Calculated properties

With r2SCAN+SOC, we obtain for lead substituting for aluminum (site 2 of 2) in Zr8Al4CN3 (P-3m1) (1-in-12 replacement) a density of states within about 0.4 eV of the Fermi energy of 0.365 states/eV per atom.
With GGA-PBEsol, we obtain for a neutral Cr vacancy (site 2 of 2) in NbMoCr2C2 (P4mm) (24-atom cell) a density of states within about 0.4 eV of the Fermi energy of 0.593 states/eV per atom.
With r²SCAN, we obtain for Ta3VMn2Os2 (I4mm) an atomic volume of 15 A^3/atom.
With WC, we obtain for the (100) surface of Ag4Al3 (Immm) (d_slab = 7.6 Å) a density of states within about 0.2 eV of the Fermi energy of 0.309 states/eV per atom.